Simulation summary

Within DFT (PBEsol), GaAl2YN4 (space group Pmm2, No. 25) (remark: without LO-TO splitting) is found to have a top optical phonon of 699 cm⁻¹.
Within DFT (r2SCAN), CdCaSi2N4 (space group I-4, No. 82) (remark: without LO-TO splitting) is found to have a top optical phonon of 931 cm⁻¹.
Within PET-OMat-S (machine-learned potential), GaLiNa2I4 (space group I4/mmm, No. 139) (remark: without LO-TO splitting) is found to have a top optical phonon of 192 cm⁻¹.
Within PET-OMat-S (machine-learned potential), ordered Sn0.5Si0.5HfO4 (space group C2/m, No. 12) (remark: without LO-TO splitting) is found to have a top optical phonon of 782 cm⁻¹.